DFT results

L10 AgAu (P4/mmm, no. 123), (1 0 1) surface plane, 12.0 Å thick by PBEsol (remark: doubtful: it includes the strain energy of another functional's geometry) → surface formation energy 1.0 J/m2
TiZrSi4 (Amm2, no. 38), (0 1 0) surface plane, 7.2 Å thick by PBE → surface formation energy 1.9 J/m2